1. β-AlGaO₃: HSE06 with spin-orbit coupling where it matters, over all directions average electron effective mass 0.36 m₀
2. rhombohedral BiRbS₂ (R3̄m): r2SCAN+rVV10 E_form -0.93 eV atom⁻¹
3. triclinic LaSr₁₂Ba₄AsS₁₆ (P1̄): r2SCAN+rVV10 E_form -2.42 eV atom⁻¹
4. orthorhombic Sn₃Co₂Mn (Cmmm), (001)-oriented surface: DFT-r2SCAN (remark: on the MnCo2Sn side of (001), next to Co and Mn) r2SCAN energy of H₂O fragments coadsorbed on neighboring sites -1.21 eV